DFT results

[PBE0-D3(BJ) on r2SCAN+rVV10 geometries] amorphous SiBCN containing 8 atomic percent hydrogen (modeled as Si₂₈B₂₄N₅₄C₈H₁₀), reaction B-N + NH3 → B-NH2 + H-N of one molecule with one B-N bond, single representative site, bond length 1.58 Å, nearest neighbors 3 N for the attacked B and 3 B and 1 Si for the leaving N, whose other bonds lie at 103°, 106° and 136° to the breaking bond (remark: the glass is a bond-switching model; this glass's gap and easiest reactions may be those of defects): calculated gap of the cell at Γ (before the molecule comes) = 3.82 eV, calculated gap of the cell at Γ (with the molecule beside it, before it reacts) = 4.50 eV, calculated gap of the cell at Γ (at the transition state) = 3.59 eV, calculated gap of the cell at Γ (in the product) = 3.59 eV
[HSE06 ΔSCF on r2SCAN+rVV10 geometries] dried amorphous SiO₂ substrate with exposed, strained silicon sites and 1.4 × 10¹⁴ free OH groups per cm², C atom (in CH3AlCl; bonded to 3 H and Al) of reacted AlMe2Cl (split into CH3AlCl (on O) and CH3 (on Si)), adsorbed at an areal density of 0.69/nm² (remark: not checked against measurements; one small patch, and a learned potential made the glass; the surface is metastable, as it has a lower form; other products may be lower): core-level C 1s binding-energy shift (relative to C bonded to 3 H and Al in gaseous AlMe2Cl) = 0.14 eV
[r2SCAN+rVV10] ZnS (wurtzite), Mg content 8.33% of cation sites, zero external stress, random alloy modelled by one Zn₄₄Mg₄S₄₈ SQS: effective coordination number of Zn = 4.0, mean bond length of Zn = 2.329 Å, effective coordination number of Mg = 4.0, mean bond length of Mg = 2.415 Å, effective coordination number of S = 4.0, mean bond length of S = 2.335 Å
[DFT-LDA] polar orthorhombic (Pca21) ZrO2 with La on 3.12% of the cation sites and F on 1.56% of the anion sites, stress-free, one quasi-random Zr31LaO63F cell (remark: not checked against measurements): Hill bulk modulus = 219 GPa, Hill shear modulus = 105 GPa
[CCSD(T)//ωB97X-D3(BJ)] gas-phase oxidative-addition pathway from Fe(CO)₄ + H₂ to FeH₂(CO)₄ (remark: the same calculation in ωB97M-V missed its lab check on activation energies; its basis overbinds saddles with such heavy atoms, so the barrier is probably too low): transition-state enthalpy at 298 K (relative to the separated reactants, singlet path, step 2 of 2) = -87.8 kJ/mol
[r2SCAN+rVV10//PBE0-D3(BJ)] gas-phase reaction Co(acac)2 → Co(acac)(CH3) + CH3C(O)CHCO, acac: acetylacetonate (remark: the same calculation in ωB97M-V missed its lab check on main-group barriers; the saddle lies below the separated products; a bond opens before this saddle, over an unknown barrier): activation enthalpy at 298 K (one step) = 227.3 kJ/mol
[r2SCAN meta-GGA] orthorhombic Ni₂Si [Pnma, #62], nickel monovacancy, 4c Ni position, closest atom Si at 2.29 Å: relaxation volume (192-site supercell) = -4.5 Å³, distance from the vacant site to the nearest Si atom = 2.10 Å
[r2SCAN-D4//ωB97X-D3(BJ)] gas-phase electron-impact dissociative ionization e + ScH₂(OH) → ScH₂⁺ + OH + 2e (remark: not checked against measurements; a ground state's spin is unsure): thermochemical threshold energy at 0 K = 12.22 eV
[RPBE] L12 ScAl₃, titanium at the aluminum position (remark: not checked against measurements): relaxation volume = 6.1 Å³, local moment on the solute = 1.0 μB, change in the total moment from the defect = 1.6 μB, slope of the formation energy with tensile biaxial strain in the (001) plane (minimum over orientations) = -65 meV/%, slope of the formation energy with tensile biaxial strain in the (001) plane (maximum over orientations) = -19 meV/%, slope of the formation energy with tensile strain under uniaxial stress along [100] (minimum over orientations) = -45 meV/%
[rev-vdW-DF2] reaction CH2NH2* → CHNH2* + H* on Si-terminated ZrSi2(021) (axes c < a < b) (remark: this method missed its lab check): activation barrier from the adsorbed reactant = 1.21 eV
[r2SCAN meta-GGA] Ag [Fm-3m], Ta on Ag's site at the top of the slip by 1/6[11-2] on (111): Bader charge of Ta (on the site nearest the fault plane) = 1.18 e, distance from Ta to its nearest atom (on the site nearest the fault plane) = 2.821 Å, Bader charge of Ta (far from the fault) = 1.18 e, distance from Ta to its nearest atom (far from the fault) = 2.887 Å, relaxation volume (far from the fault) = 0.1 Å³
[rev-vdW-DF2//r2SCAN+rVV10] pristine C54-TiSi₂(001), reaction Ru(tmm)(CO)3 → Ru(tmm)(CO)2* + CO* (Ru(tmm)(CO)3 = tricarbonyl(trimethylenemethane)ruthenium) at a full inhibitor layer of butanethiol (bound by BuSH → C4H9S* + H*; 5.1 per nm²), less one molecule per cell,, lateral cell area: 1.57 nm² (remark: not checked against measurements; the slab has a lower form): reaction energy (from the separated reactants to the adsorbed products) = 0.49 eV
[r2SCAN meta-GGA] orthorhombic HfO₂ [Pca2₁, #29], sulfur at the oxygen position, at the 4a Wyckoff position with 3 Hf + 1 O neighbours, average distance 2.21 Å: distance from the S atom to its nearest neighbour, O (charge +4) = 1.59 Å, displacement of the S atom from the lattice site (charge +4) = 1.22 Å, distance from the S atom to its nearest neighbour, O (charge +2) = 1.70 Å, displacement of the S atom from the lattice site (charge +2) = 0.25 Å, distance from the S atom to its nearest neighbour, Hf (charge 0) = 2.34 Å, displacement of the S atom from the lattice site (charge 0) = 0.40 Å
[r2SCAN+rVV10] amorphous InGaZnO₄ with a surface OH density of 6.9 nm⁻², surface O atom (bonded to Ga, and to Si of the adsorbate; 0.3 Å below the adsorbate-free surface's top heavy atom; one of 2 alike) beside the adsorbed product of the step O-H* + O-SiH3* → (O)2SiH2* + H2 (earlier: SiH3(NiPr2) binds at O-H and loses NiPr2 as HNiPr2), adsorbed at an areal density of 0.86/nm² (remark: one small patch, and a learned potential made the glass; the surface is metastable, as it has a lower form; the product may have lower forms): bond length O-Ga = 1.81 Å, bond length O-Si (to the adsorbate) = 1.63 Å
[rev-vdW-DF2] CH₃C(CH₂)(CH₃)N(ads) → CH₃C(CH₃)N(ads) + CH₂(ads) on W(110) (remark: not checked against measurements): reaction energy (each species adsorbed separately) = -0.38 eV
[r2SCAN+rVV10] In/Nb co-substituted HfO₂ (monoclinic, P21/c) with cation fractions of 12.5% and 12.5%, respectively, zero external stress, random alloy modelled by one Hf₂₄In₄Nb₄O₆₄ SQS (remark: not checked against measurements): energy relative to the polar Pca21 phase = -29.9 meV per formula unit
[HISS] O vacancy with 2 added H atoms near the amorphous Al₂O₃/amorphous SiO₂ interface, 0.6 angstroms inside the Al₂O₃ (amorphous) from interface 1 (remark: one site in one model; not checked against measurements): binding energy (positive if bound) relative to 2 free H atoms (charge 0 before and after) = 5.02 eV, binding energy (positive if bound) relative to 2 free H atoms (Fermi level at the CBM of amorphous Al2O3) = 5.02 eV
[DD-r2SCAN] beta-Si₃N₄, bismuth at the silicon position, M_tot = 1 μ_B at q = 0, M_tot = 0 μ_B at q = -1, metastable state at q = -1 (remark: one charge is never the lowest (negative U); such values missed their lab check): relaxation energy (charge 0, from the geometry of charge -1) = 0.95 eV, Huang Rhys factor (charge 0, from the geometry of charge -1) = 40, effective phonon energy (charge 0, along the 0/-1 configuration coordinate) = 19 meV, relaxation energy (charge -1, from the geometry of charge 0) = 0.90 eV, Huang Rhys factor (charge -1, from the geometry of charge 0) = 32, effective phonon energy (charge -1, along the 0/-1 configuration coordinate) = 23 meV
[HISS] 2H-AlN, tin at the aluminum position, N↑ − N↓ equivalent to 1 μB at q = 0 and 0 μB at q = -1 (remark: one charge is never the lowest (negative U); such values missed their lab check): vertical emission energy if radiative (electron capture at charge 0) = 0.15 eV, vertical photoionization energy (electron release from charge -1) = 3.13 eV, vertical emission energy if radiative (hole capture at charge -1) = 3.49 eV, vertical photoionization energy (hole release from charge 0) = 6.47 eV
[DFT (PBEsol)] rock-salt TaC, zirconium at the tantalum position (remark: not checked against measurements): relaxation volume = 2.9 Å³, slope of the formation energy with tensile biaxial strain in the (001) plane = -105 meV/%, slope of the formation energy with tensile strain under uniaxial stress along [100] = -45 meV/%
[HSE06 on r2SCAN geometries] a-In–Ga–Zn–O with cation ratio In:Ga:Zn = 2:2:1, O atom (bonded to 2 Ga and 1 Zn; 3.46 Å from the defect) at interstitial H (charge +1; as a hydroxyl; nearest metals Zn at 2.3 Å, In at 2.5 Å, Zn at 2.6 Å, In at 2.6 Å and In at 2.8 Å) (remark: such values missed their lab check; a learned potential made the glass): quadrupole coupling C_Q of ¹⁷O = 5.39 MHz
[LAK + Boltzmann transport with a constant mean free path] cubic TaH₂ [Fm-3m, #225], r2SCAN-relaxed structure (remark: the same calculation in r2SCAN missed its lab check): apparent carrier density from the size of the mean Hall coefficient at 295 K = 3.65 ×10²² cm⁻³, Hall mobility at 295 K per nm of mean free path = 2.38 cm²/(V s)
[HSE06 hybrid DFT] orthorhombic AgSr [Pnma, #62], r2SCAN-relaxed structure, b < c < a: mean Fermi velocity = 6.15 ×10⁵ m/s
[r2SCAN+rVV10] Al/Ta co-substituted Hf₀.₅Zr₀.₅O₂ (monoclinic, P21/c) with cation fractions of 12.5% and 12.5%, respectively, zero external stress, random alloy modelled by one Hf₁₂Zr₁₂Al₄Ta₄O₆₄ SQS (remark: not checked against measurements): energy relative to the polar Pca21 phase = -47.9 meV per formula unit